BeCd$_{2}$HgTe$_{4}$ (Pmm2, #25), neutral vacancy on the tellurium sublattice (next to 1 Be), 32-atom supercell, referenced to the pure elements by TPSS (remark: doubtful: it includes the strain energy of another functional's geometry) → E$_{f}$ 1.6 eV
Pd$_{6}$S (P$\bar{3}$1c, #163), neutral palladium on the sulfur site, Pd-rich case, periodic cell with 42 atoms by r2SCAN-L (remark: doubtful: it includes the strain energy of another functional's geometry) → E$_{f}$ 3.0 eV
Ba$_{2}$SrBr$_{6}$ (P31m, #157), neutral barium interstitial, 27-atom supercell, referenced to the pure elements by PBEsol (remark: doubtful) → E$_{f}$ 2.3 eV
Mg$_{4}$SnSiO$_{8}$ (P3m1, #156), neutral vacancy on the oxygen sublattice (site 3 of 4), 42-atom supercell, referenced to the pure elements by GAM → E$_{f}$ 6.0 eV
HfZr$_{2}$MoN$_{4}$ (P3m1, #156), neutral nitrogen interstitial, 32-atom supercell, referenced to the pure elements by HSE06 (remark: doubtful: it includes the strain energy of another functional's geometry) → E$_{f}$ 1.6 eV
Pd$_{2}$AgZn (Fm$\bar{3}$m, #225), neutral palladium on the silver site, 32-atom supercell, referenced to the pure elements by r²SCAN → E$_{f}$ 0.0 eV
Ge$_{3}$Si$_{2}$C$_{3}$ (Fmm2, #42), neutral germanium on the silicon site, 64-atom supercell, referenced to the pure elements by LAK (remark: doubtful: it includes the strain energy of another functional's geometry) → E$_{f}$ 1.0 eV
Ga4Al3As7 (P1), neutral Al-on-Ga antisite (site 1 of 2), 42-atom cell, from the pure elements by SOGGA11 (remark: doubtful: it includes the strain energy of another functional's geometry) → E$_{f}$ -0.7 eV
Ti$_{2}$Mn$_{2}$Ir$_{2}$AlGe (P$\bar{4}$m2, #115), neutral iridium on the germanium site, 32-atom supercell, referenced to the pure elements by PBEsol → E$_{f}$ 0.9 eV
TaNb$_{2}$Mo$_{5}$ (I4/mmm, #139), neutral molybdenum on the niobium site, 32-atom supercell, referenced to the pure elements by vdW-DF2 (remark: doubtful: it includes the strain energy of another functional's geometry) → E$_{f}$ 0.0 eV
Ti$_{2}$Ta$_{2}$Co (I4/mmm, #139), neutral titanium on the tantalum site, 25-atom supercell, referenced to the pure elements by PBEsol → E$_{f}$ 0.0 eV
ScBi$_{3}$S$_{6}$ (P2$_{1}$/m, #11), neutral bismuth on the scandium site, 40-atom supercell, referenced to the pure elements by LDA (remark: doubtful: it includes the strain energy of another functional's geometry) → E$_{f}$ 3.5 eV
InAl$_{7}$P$_{5}$As$_{3}$ (Cm, #8), neutral vacancy on the arsenic sublattice (site 2 of 3), 32-atom supercell, referenced to the pure elements by LDA (remark: doubtful: it includes the strain energy of another functional's geometry) → E$_{f}$ 3.4 eV
Mg$_{2}$CdZnSe$_{4}$ (P3m1, #156), neutral oxygen interstitial defect, 32-atom supercell, referenced to the pure elements by r²SCAN → E$_{f}$ -0.6 eV
La$_{3}$CuN$_{3}$ (P4/mmm, #123), neutral hydrogen interstitial defect, 28-atom supercell, referenced to the pure elements by r2SCAN+SOC → E$_{f}$ -0.3 eV
La4Si3 (I-43d), neutral La vacancy, 28-atom cell, La-rich by HSE06 (remark: doubtful: it includes the strain energy of another functional's geometry) → E$_{f}$ 4.2 eV
TaS2H (R3m), neutral Ta vacancy, 28-atom cell, from the pure elements by MACE-MPA-0+D3(BJ) (machine-learned potential) → E$_{f}$ 6.3 eV
Sc$_{3}$ZnGa$_{2}$ (P4/mmm, #123), neutral vacancy on the gallium sublattice, 24-atom supercell, referenced to the pure elements by rVV10 (remark: doubtful: it includes the strain energy of another functional's geometry) → E$_{f}$ 1.6 eV
W3Mo3Ni2 (P4mm), neutral W vacancy (next to 4 Mo, 4 Ni and 4 W), 32-atom cell, from the pure elements by r²SCAN → E$_{f}$ 2.3 eV
MgCu$_{6}$O$_{8}$ (Fm$\bar{3}$m, #225), neutral vacancy on the oxygen sublattice, 30-atom supercell, referenced to the pure elements by SevenNet-0 (machine-learned potential) → E$_{f}$ 1.7 eV
YAu2GaAl (P4/nmm), neutral Y vacancy, 30-atom cell, from the pure elements by HSE06 (remark: doubtful: it includes the strain energy of another functional's geometry) → E$_{f}$ 3.9 eV
Zr3RhNiAuZn3 (P3), neutral Au-on-Zr antisite, 27-atom cell, from the pure elements by WC (remark: doubtful: it includes the strain energy of another functional's geometry) → E$_{f}$ 1.6 eV
CaAuBi (Cmc2$_{1}$, #36), neutral vacancy on the gold sublattice, 24-atom supercell, referenced to the pure elements by PET-OMat-S (machine-learned potential) → E$_{f}$ 0.7 eV
Cd$_{3}$Zn$_{2}$S$_{3}$Te$_{2}$ (I$\bar{4}$m2, #119), neutral vacancy on the zinc sublattice, 30-atom supercell, referenced to the pure elements by HSE06 (remark: doubtful: it includes the strain energy of another functional's geometry) → E$_{f}$ 3.5 eV
ordered K$_{0.8}$Na$_{0.2}$At (R$\bar{3}$m, #166), neutral astatine on the potassium site (site 2 of 2), 30-atom supercell, referenced to the pure elements by r²SCAN → E$_{f}$ 3.8 eV
Cd$_{5}$ZnS$_{4}$Se$_{2}$ (Pmm2, #25), neutral vacancy on the cadmium sublattice (next to 3 S and 1 Se), 24-atom supercell, referenced to the pure elements by BEEF-vdW (remark: doubtful: it includes the strain energy of another functional's geometry) → E$_{f}$ 3.5 eV
HfZr$_{2}$TiN$_{4}$ (P3m1, #156), neutral hafnium on the titanium site, 32-atom supercell, referenced to the pure elements by HSE06 (remark: doubtful: it includes the strain energy of another functional's geometry) → E$_{f}$ -0.4 eV
Ag$_{3}$CuI$_{4}$ (I$\bar{4}$2m, #121), neutral vacancy on the copper sublattice, 32-atom supercell, referenced to the pure elements by r²SCAN → E$_{f}$ 0.2 eV
ordered CdS$_{0.25}$Se$_{0.75}$ (Pmm2, #25), neutral sulfur on the selenium site (site 2 of 2), 32-atom supercell, referenced to the pure elements by HSE06 (remark: doubtful: it includes the strain energy of another functional's geometry) → E$_{f}$ 0.0 eV
CaNiPt3O8 (R-3m), neutral Ca-on-Pt antisite, 26-atom cell, from the pure elements by r2SCAN+rVV10 (remark: doubtful: it includes the strain energy of another functional's geometry) → E$_{f}$ -3.3 eV
ordered Cd$_{0.75}$Zn$_{0.25}$S (R3m, #160), neutral vacancy on the cadmium sublattice (site 1 of 3), 32-atom supercell, referenced to the pure elements by LDA (remark: doubtful: it includes the strain energy of another functional's geometry) → E$_{f}$ 4.1 eV
BaZn2GaP (I4mm), neutral Ga-on-Zn antisite, 25-atom cell, from the pure elements by PET-OMAD-S (machine-learned potential) → E$_{f}$ 0.1 eV